Computed values

[HSE06] Mg6SeS2Te3 [P31m, no. 157], +1% biaxial strain in the (0001) plane, other dimensions held: calculated band gap = 2.45 eV
[PBEsol] TaPb2 [Fddd], on the lattice of TaSn2: calculated band gap = 0.00 eV